Computed values

formula & space group & case & method & remark & result \\
\hline
product adduct in the gas-phase ligand-exchange reaction of HfH$_3$F with SiH$_4$ to give HfH$_4$ and SiH$_3$F & - & calculated as a singlet & ωB97X-D3(BJ) & - & H-Si Mayer bond order (additional bond between the two reactants) 0.46; total Hirshfeld charge on the first reactant's atoms -0.07 e \\
GaN(0001) with every outermost Ga singly capped (NH$_2$:NH$_3$ = 3:1), following NH$_2$ → Br ligand exchange at 2.9 nm⁻² & - & 1.05 nm² surface cell & rev-vdW-DF2//r2SCAN+rVV10 & a rebuilt layer, which a real surface needn't reach; the polar slab has an unscreened field & shift of the vacuum level from the unmodified surface (against the potential deep in the slab) 1.16 eV \\
Ti$_2$N (titanium nitride) & P4$_2$/mnm, No. 136 & Nb impurity, chemical-potential range limited by precipitation of the pure elements or by vacancies forming spontaneously, without other compounds as competing phases & optB86b-vdW on r2SCAN geometries & the same calculation in r2SCAN missed its lab check & equilibrium activation energy of diffusion by Ti vacancies, from its most stable site (Ti-rich) 6.50 eV; equilibrium activation energy of diffusion by Ti vacancies, from its most stable site (N-rich) 4.33 eV \\
Si-substituted Zn$_{0.67}$Mg$_{0.33}$O in the zinc blende structure, 2.08% of cation sites, charge-balanced by empty cation sites (2.08% of cation sites) & - & relaxed lattice parameters and positions (zero stress), one Zn$_{30}$Mg$_{16}$SiO$_{48}$ SQS, no configurational averaging & r2SCAN+rVV10 & - & effective coordination number of Zn 3.9; mean bond length of Zn 1.967 Å; effective coordination number of Mg 4.0; mean bond length of Mg 1.956 Å; effective coordination number of Si 4.0; mean bond length of Si 1.652 Å \\
gaseous Si(SiH3) & - & name: (silyl)silicon & binary-encounter-Bethe (BEB) theory on G0W0 levels//ωB97X-D3(BJ) & not checked against measurements & electron-impact ionization rate coefficient (Maxwellian electrons, kT = 2 eV) 7.6e-16 m³/s; electron-impact ionization rate coefficient (Maxwellian electrons, kT = 3 eV) 4.5e-15 m³/s; electron-impact ionization rate coefficient (Maxwellian electrons, kT = 5 eV) 2.2e-14 m³/s; electron-impact ionization rate coefficient (Maxwellian electrons, kT = 10 eV) 8.9e-14 m³/s \\
one-third dissociated H$_2$S monolayer on zinc-blende ZnS(110) (one molecule per surface Zn, fragments SH and H) & - & band of the symmetric Hf-Cl stretch of Cl bonded to Hf (mixed with the Zn-S stretch of SH bonded to Hf and Zn; one mode per cell) at the reacting site after the step S-H* + HfCl4 → S-HfCl3* + HCl, cell area 1.2 nm² & r2SCAN+rVV10 & the product may have lower forms & harmonic wavenumber 366 cm-1; harmonic wavenumber with D in place of H 366 cm-1 \\
clean h-La$_2$O$_3$(0001) surface & - & O atom (bonded to C; O-C 1.14 Å) of intact adsorbed Mo(CO)6, at a coverage of 0.83/nm² & r2SCAN on r2SCAN+rVV10 geometries & a bond of the surface opens & Bader charge of O (ground state) -1.13 e \\
P vacancy near the interface between HfO$_2$ and In-terminated InP(001) & - & 2.0 Å into the InP from interface 2, the lower cation-terminated (001) face of InP against HfO2, at a site bonded to 4 In & r2SCAN meta-GGA & one site in one model; shallow levels aren't counted; includes a wider rearrangement of the stack & stable charge with the Fermi level at the VBM of InP 3 e; stable charge with the Fermi level at the CBM of InP -1 e \\
perovskite-type SrTiO$_3$/BaZrO$_3$ superlattice with (111) interfaces & - & alternating 2 and 2 cation layers, zero stress, P1, pseudocubic a ≤ b ≤ c, monodomain at 0 K, clamped & r2SCAN+rVV10 with PBEsol's Born charges and ε∞ & this method missed its lab check; functionals disagree on how polar it is; the cell is polar, so this may be a frozen ferroelectric's response; omits the quantum motion that keeps real SrTiO3 non-polar & lowest principal static permittivity 116; middle principal static permittivity 433; highest principal static permittivity 464 \\
Si$_2$H$_6$ adsorbed on a Ru(0001) slab already carrying 3.1 Me-amd per nm² & - & 1.59 nm² cell, Me-amd: N,N'-dimethylacetamidinate & RPBE//rev-vdW-DF2 & a rough estimate, and no saddle & energy to press the molecule through the layer, relative to the gas 2.00 eV \\
second intermediate in the aqueous cleavage of the Si-Ge bond of Si(GeH$_3$)(SiH$_3$)(OH)-GeH$_3$ (a cluster model of SiGe) by F⁻ & - & 3 further explicit waters, etchant at 1 mol/L, associative path; at this point: with the bond broken and a new group on the center & B3LYP-D4/C-PCM & - & Si-Ge distance (bond to the leaving group) 3.261 Å; Si-F distance (new bond) 1.671 Å; angle between the new bond and the bond to the leaving group 177 degrees \\
a-SiO$_2$ with a free-OH surface coverage of 1.4 groups/nm² & - & etch step (*O)3Si(OH) + H2O(g) + H2O(g) → (*O)2Si(OH)2 + *OH + H2O(g) (H2O breaking the Si-O back bond, with a second H2O as the proton's relay), at the Si atom initially coordinated to four O atoms at 1.62, 1.64, 1.64 and 1.66 Å, breaking the 1.66 Å bond, 1.45 nm² supercell & RPBE//r2SCAN+rVV10 & not checked against measurements; one patch of a glass that a learned potential made; one site of one small amorphous model; the surface is metastable, as it has a lower form & co-adsorption energy of both molecules before reaction (negative if bound) -0.94 eV; reaction energy (from the separated reactants to the separated products) -1.23 eV; reaction energy (from the separated reactants to the adsorbed products, before desorption) -1.33 eV; desorption energy of the gaseous product 0.10 eV \\